{"formula": "regular Si-O bond near the interface of HfO2/SiO2 on Si(001)", "case": "1.7 Å into the amorphous SiO2 from interface 1, the upper (001) face of Si against SiO2, total charge 0, reaction: among the atoms of Si-O + H2, a step that breaks Hf-H and H-H and forms O-H and Si-H", "xc": "HSE06 + transition-state theory with a kT/h prefactor", "remark": "one path at one site in one model; a more direct path may be much lower; not checked against measurements", "log10(k_forward [s⁻¹]), ZPE included, at 125 °C": -24.5, "log10(k_forward [s⁻¹]), ZPE included, at 400 °C": -9.0, "base-10 logarithm of the reverse rate constant (s⁻¹) including zero-point energy at 125 °C": 2.2, "base-10 logarithm of the reverse rate constant (s⁻¹) including zero-point energy at 400 °C": 6.8}
{"formula": "3C-SiC:B (F-43m, [B] = 1.8×10²¹ cm⁻³, 3.7% of C sites)", "case": "periodic dopants in the neutral charge state, lattice vectors of the r2SCAN-relaxed undoped host, spin-orbit effects omitted", "xc": "r2SCAN meta-GGA", "remark": "not checked against measurements; its carriers are neither clearly free nor bound", "band velocity relative to the undoped band's (corrected for the array's band folding, valence band, at the level that one hole per dopant would reach)": 0.93, "unfolded VB spectral weight retention at the one-hole-per-dopant level [%]": 62, "share of the band on B (valence band, at the level that one hole per dopant would reach) [%]": 17, "share of the band on the replaced atom before doping (valence band, at the level that one hole per dopant would reach) [%]": 2.7}
{"formula": "a-TiO₂ with an OH site density of 4.1 sites/nm²", "case": "reaction O-[C3H9Si]* + HfCl4 → O-HfCl3* + [C3H9Si]Cl at a full inhibitor layer of (dimethylamino)trimethylsilane (bound by SiMe3(NMe2) + H* → SiC3H9* + C2H7N; 3.4 per nm²), less one molecule per cell,, supercell area 1.46 nm², p_gas = 10 Pa", "xc": "transition-state theory on rev-vdW-DF2//r2SCAN+rVV10", "remark": "not checked against measurements; one patch of a glass that a learned potential made; with estimated vibrations", "log10 of the site-normalized net reaction rate in s⁻¹ at 150 °C, with competing channels neglected": -5.7, "log10 of the site-normalized net reaction rate in s⁻¹ at 250 °C, with competing channels neglected": -3.6, "log10 of the site-normalized net reaction rate in s⁻¹ at 350 °C, with competing channels neglected": -3.3}
{"formula": "Zn on Al's site near the interface of amorphous Al2O3 on amorphous InGaZn4O7", "case": "0.4 Å into the amorphous InGaZn4O7 from interface 1, at a site bonded to 5 O, Fermi level at the VBM of amorphous InGaZn4O7, against hcp Zn and fcc Al", "xc": "HSE06 hybrid DFT", "remark": "one site in one model; a hybrid's energy for a metal is a doubtful reference; not checked against measurements", "E_form(q = 0) [eV]": 5.58, "E_form(q = -1) [eV]": 6.28}
{"formula": "oxygen vacancy with incorporated nitrogen near the interface of amorphous SiO₂ on amorphous InGaZnO₄, model 2", "case": "1.3 Å from interface 2 on the amorphous InGaZnO₄ side", "xc": "r2SCAN meta-GGA", "remark": "one site in one model; a lower structure may be missing; includes a wider rearrangement of the stack; not checked against measurements", "binding energy of N relative to a free N atom (positive if bound), charge state +2 before and after binding [eV]": 2.49, "detachment energy of nitrogen as a free atom when the Fermi level lies at midgap of amorphous InGaZnO₄ [eV]": 2.49, "N binding energy with E_F at the conduction band edge of a-InGaZnO₄ (free-atom reference, positive = bound) [eV]": 3.60}
{"formula": "lone rhodium atom on a free-standing one-layer 1T-TiS₂ membrane with one missing S atom in the top face", "case": "binding site reached from above the sheet", "xc": "r2SCAN+rVV10", "remark": "this method missed its lab check", "height relative to the layer mid-plane (negative below) [Å]": 1.66}
{"formula": "otherwise H-covered Si(001)-2×1", "case": "band of the Ge-Cl stretch of Cl bonded to Ge (one mode per cell) at the reacting site after the step SiH3Cl(g) → SiH3* + Cl* (at neighbouring atoms of two dimers in one row (bare Ge and bare Ge)), 2.4 nm² cell", "xc": "rev-vdW-DF2", "remark": "the product may have lower forms", "avg. bond length (stretching bonds) [Å]": 2.220}
{"formula": "H₂ on θ = 0.5 ML O (threefold hollows, 2×1) on Mo(110)", "case": "intact molecule, surface coverage 0.89 nm^-2", "xc": "r2SCAN+rVV10", "adsorption-induced deformation energy of the surface [eV]": 0.15, "energy cost of distorting the adsorbate from its free geometry to its adsorbed geometry [eV]": 0.18, "interaction energy between the distorted adsorbate and distorted surface [eV]": -0.44, "dispersion component of the adsorption energy from the nonlocal correlation functional [eV]": -0.08, "ΔE_ZPE on adsorption [eV]": 0.11, "highest harmonic ν̃ of the adsorbate [1/cm]": 2712}